According to rev-vdW-DF2, a (0 1 0)-oriented surface of ordered Ta0.5Nb0.5As0.5P0.5 (space group Imm2) (6.8 Å film) has a density of states within about 0.2 eV of the Fermi level of 0.596 states/eV per atom.
According to PBE, a (001) slab of Al4Cu (about 12 Å thick ({311} on the underlying cubic axes)) has a density of states within about 0.2 eV of the Fermi level of 0.402 states/eV per atom.
At the PBE level, a (0001)-oriented surface of Sn (space group P63/mmc) (15.3 Å film, hydrogen-capped) (remark: doubtful) shows a density of states within about 0.2 eV of the Fermi level of 0.024 states/eV per atom.
According to LDA, a (110) slab of CHf (about 14 Å thick, with Ta for the outermost Hf) has a density of states within about 0.2 eV of the Fermi level of 0.320 states/eV per atom.
At the PBE level, the (111) surface of L12 Fe3Pt (space group Pm-3m) (8.5 Å film) shows a density of states within about 0.2 eV of the Fermi level of 1.143 states/eV per atom, a spin polarisation near the Fermi level of -77.57 % and a largest spin moment on one atom of 2.892 μB.
At the PBE level, a (1 1 0)-oriented surface of fct CoPt (9.5 Å film) shows a density of states within about 0.2 eV of the Fermi level of 1.409 states/eV per atom, a spin polarisation near the Fermi level of -69.39 % and a largest spin moment on one atom of 2.074 μB.
According to PBEsol, a (1 1 0)-oriented surface of CoFe2Mn (space group P4mm) (7.9 Å film) has a density of states within about 0.2 eV of the Fermi level of 1.204 states/eV per atom, a spin polarisation near the Fermi level of 12.31 % and a largest spin moment on one atom of 2.818 μB.
At the r2SCAN level, a (1 1 0)-oriented surface of Pd (16.4 Å film) shows a density of states within about 0.2 eV of the Fermi level of 2.051 states/eV per atom.